First-principles data

compound & case & functional & remark & result \\
\hline
aqueous cleavage of the Sn-O bond of Sn(OH)3-OSn(OH)2CH3 (a cluster model of a tin-oxo resist) by OH⁻ & 1 M etchant, +3 explicit H2O, hydrolytic cleavage & ωB97M-V/SMD//B3LYP-D4 & this method missed its lab check; the metal has fewer neighbors than in many solids, so may react far more easily than its film; the metal may hold too few waters; ωB97M-V's barriers on metals are below measured ones; forms with a further bridge, which can be much lower, were left out & gas-phase ΔE_el part of the activation Gibbs energy at 25 °C 16.3 kJ mol⁻¹; continuum solvation contribution to ΔG‡ at 25 °C 6.2 kJ mol⁻¹; ΔZPE‡ at 25 °C 1.7 kJ mol⁻¹; thermal enthalpy term ΔH‡_therm of the Gibbs energy of activation at 25 °C -2.9 kJ mol⁻¹; entropic barrier −TΔS‡ at 25 °C 6.1 kJ mol⁻¹ \\
a shorted capacitor of wurtzite Al0.67Sc0.33N (0001) on Ti-ended TiN(111) and under Ru(0001) & 8 cation planes thick, ordered alloy with zigzag chains of the rarer cation, rock-salt TiN and hcp Ru strained to fit the film, abrupt single-domain model, polarized toward the top interface, planes counted from the interface that the polarization points away from & r2SCAN+rVV10 & not checked against measurements; the bottom electrode is strained by up to 5.6% & local density of states at the Fermi energy in cation plane 1 0.058 per eV per cation; local density of states at the Fermi energy in cation plane 2 0.0071 per eV per cation; local density of states at the Fermi energy in cation plane 3 0.00076 per eV per cation; local density of states at the Fermi energy in cation plane 4 0.00011 per eV per cation; local density of states at the Fermi energy in cation plane 5 0.00025 per eV per cation; local density of states at the Fermi energy in cation plane 6 0.0015 per eV per cation \\
HBr/NiSi(010) adsorption system, bare substrate, Pnma axes with b < a and b < c & molecular adsorbate, areal density 0.89 nm⁻² & r2SCAN+rVV10 & not checked against measurements; the thin slab distorts; the surface is metastable, as it has a lower form; at best metastable, as a reacted form is lower in r2SCAN+rVV10 & binding energy to the surface (negative if bound) -0.43 eV \\
polar orthorhombic (Pca21) Hf0.5Zr0.5O2 with uncompensated vacancies on 3.12% of the O sites & stress-free, one quasi-random Hf16Zr16O62 cell & GGA-PBEsol & not checked against measurements & ε_r^S (static, mean) 24.2; mean electronic dielectric constant 5.81; static dielectric tensor component ε_11 at fixed strain, with 1 along the long axis a 21.6; ε_22^S (static) 26.4; κ along the polar axis c (static, fixed strain) 24.4 \\